monoclinic HfO2 in P21/c, La on Hf's site next to interstitial Cu
functional: hybrid DFT (HSE06)
spin magnetic moment in the +2 charge state: 0 Bohr magnetons
spin magnetic moment in the +1 charge state: 1 Bohr magnetons
spin magnetic moment in the 0 charge state: 0 Bohr magnetons
spin magnetic moment in the -2 charge state: 0 Bohr magnetons